Computed values

With PBE+D3(BJ), we obtain for yttrium chloride (space group C2/m, monoclinic) a mean distance from Y to its 6 nearest neighbours of 2.643 Å.
With PBEsol, we obtain for Y2Sc3AlN6 (yttrium scandium aluminum nitride) (space group Cm, monoclinic) a mean distance from Y to its 6 nearest neighbours of 2.362 Å.
With PBEsol, we obtain for GaYAlN3 (gallium yttrium aluminum nitride) (space group C2/m, monoclinic) a mean distance from Y to its 6 nearest neighbours of 2.312 Å.
With r2SCAN, we obtain for YIn3O6 (yttrium indium oxide) (space group Pm, monoclinic) a mean distance from Y to its 6 nearest neighbours of 2.325 Å and a mean distance from In to its 6 nearest neighbours of 2.238 Å.